Calculated properties

Calculations on a neutral N interstitial in MoCo8 in I4/mmm (27-atom cell) with PBEsol+DMFT yield a largest lasting moment of a d shell in the paramagnet of 0.651 μB and a largest instantaneous moment of a d shell of 1.791 μB.